First-principles data

Q: What does DFT-r2SCAN give for tetragonal La2PtGa7 [P4mm]?
A: The states at the Fermi level is 0.26 per eV per atom.